| crystal | space group | system | functional | result |
|---|---|---|---|---|
| ordered Ga0.5Al0.5Sb | R3m | gap: own, wavelength: 589, thickness: 500 | r2SCAN with independent particles and HSEsol's gap | variation of the optical absorption onset with polarisation 0.13 eV; absorption coefficient at 589 nm 4.86 per μm; photovoltaic efficiency limit for an absorber thickness of 500 nm 27.6 %; high-frequency dielectric constant ε∞ in the independent-particle approximation 11.60 |
| La2In | P63/mmc | no spin | r²SCAN | cell volume per atom 32.8 Å^3/atom |
| Sc3Fe8Al | R3m | - | r²SCAN | bulk modulus 117 GPa |
| Ca3AsN | Pnma | - | G0W0 with spin-orbit coupling | calculated bandgap energy 2.07 eV |
| Zr5S2 | C2/c | (201) surface | r²SCAN | surface formation energy 1.59 J/m2 |
| TiNbB3 | Cmcm | - | r²SCAN | G 235 GPa; elastic modulus (E) 545 GPa |
| YCuTe2 | P3m1 | - | r²SCAN | bulk modulus 54 GPa |
| magnesium orthovanadate (Mg3V2O8) | Cmce | (130)-oriented surface | r²SCAN | surface formation energy 0.94 J/m2 |